[SOGGA] cubic RhCo7 [Fm-3m, No. 225], +1.5% biaxial strain in the (001) plane: DOS within ~0.2 eV of E_F = 1.242 states/eV per atom, spin polarization P close to the Fermi level = -62.07 %, maximum spin magnetic moment on a single atom = 1.800 Bohr magnetons
[r²SCAN] trigonal TiNbNi2Cd2 [P-3m1, No. 164]: DOS within ~0.2 eV of E_F = 0.521 states/eV per atom
[HSE] rhombohedral Sc5SeP4 [R-3m, No. 166]: DOS within ~0.2 eV of E_F = 0.179 states/eV per atom
[mBEEF] trigonal Mn2Al2Si [P-3m1, No. 164]: DOS within ~0.2 eV of E_F = 0.537 states/eV per atom, spin polarization P close to the Fermi level = -46.21 %, maximum spin magnetic moment on a single atom = 2.479 Bohr magnetons
[LDA] Bi2RuFeO6 [P4/mmm]: DOS within ~0.2 eV of E_F = 0.501 states/eV per atom, spin polarization P close to the Fermi level = -39.61 %, maximum spin magnetic moment on a single atom = 3.292 Bohr magnetons
[LDA] tetragonal CuAl8 [I4/mmm, No. 139], +2% biaxial strain in the (001) plane: DOS within ~0.2 eV of E_F = 0.344 states/eV per atom
[r²SCAN+D3(BJ)-ATM] Ba2Pt2Pd2Sb3 [I-4m2]: DOS within ~0.2 eV of E_F = 0.377 states/eV per atom
[BEEF-vdW] rhombohedral Ti2Se3 [R-3m, No. 166]: DOS within ~0.2 eV of E_F = 1.054 states/eV per atom
[WC] cubic Hf3Pt [Pm-3n, No. 223]: DOS within ~0.2 eV of E_F = 1.123 states/eV per atom
[HSE] tetragonal SrLaRu2Ge2 [P4mm, No. 99], +4.5% shear strain between [100] and [001]: DOS within ~0.2 eV of E_F = 0.579 states/eV per atom, strain energy per atom = 3.923 meV/atom, τ_shear = 1.209 GPa
[GGA-PBEsol] rhombohedral MgTi2TaO6 [R3, No. 146], +0.8% biaxial strain in the (0001) plane (remark: doubtful: the average over energy may be far from the value at the Fermi level itself, and can even change the other way): DOS within ~0.2 eV of E_F = 0.445 states/eV per atom
[rMS-RPBEl] tetragonal CaLaZn [I4mm, No. 107]: DOS within ~0.2 eV of E_F = 0.930 states/eV per atom, Fermi-surface average of v_F = 2.565 10⁵ m/s
[GGA-PBEsol] rhombohedral ordered InAs0.4Sb0.6 [R-3m, No. 166]: DOS within ~0.2 eV of E_F = 0.558 states/eV per atom
[GGA-PBEsol] monoclinic ordered Mo0.5W0.5Pt2 [C2/m, No. 12], +1.6% biaxial strain in the (100) plane: DOS within ~0.2 eV of E_F = 0.583 states/eV per atom, strain energy per atom = 14.31 meV/atom, mean in-plane stress σ_∥ (positive = tensile) = 9.237 GPa
[r²SCAN] orthorhombic Co6RhNi [Pmm2, No. 25]: DOS within ~0.2 eV of E_F = 0.802 states/eV per atom, spin polarization P close to the Fermi level = -60.44 %, maximum spin magnetic moment on a single atom = 1.910 Bohr magnetons
[r²SCAN] tetragonal Sr2Ti2Sb2OF2 [I4/mmm, No. 139], +2% biaxial strain in the (001) plane, other dimensions held: DOS within ~0.2 eV of E_F = 0.424 states/eV per atom, strain energy per atom = 9.697 meV/atom, mean in-plane stress σ_∥ (positive = tensile) = 3.943 GPa